{"formula": "La2Rh3Ge", "sg": "R-3m, rhombohedral", "xc": "DFT (PBEsol)", "bulk modulus [GPa]": 137}
{"formula": "YCuMo2O8", "sg": "P-1", "xc": "DFT (PBEsol)", "bulk modulus [GPa]": 86}
{"formula": "Ca2Pd3Ag", "sg": "R-3m", "xc": "MACE-MPA-0 (machine-learned potential)", "bulk modulus [GPa]": 75}
{"formula": "NbCoP", "sg": "P-62m, hexagonal", "xc": "DFT (PBEsol)", "bulk modulus [GPa]": 252}
{"formula": "Zr4PdAg", "sg": "I422, tetragonal", "xc": "DFT (PBEsol)", "bulk modulus [GPa]": 126}
{"formula": "ordered Sn0.5Ge0.5O2", "sg": "Cmmm, orthorhombic", "xc": "r2SCAN meta-GGA", "bulk modulus [GPa]": 230}
{"formula": "BaSr4Te5", "sg": "C2/m", "xc": "MACE-MPA-0 (machine-learned potential)", "bulk modulus [GPa]": 33}
{"formula": "alpha-TiAu", "xc": "r2SCAN meta-GGA", "bulk modulus [GPa]": 156}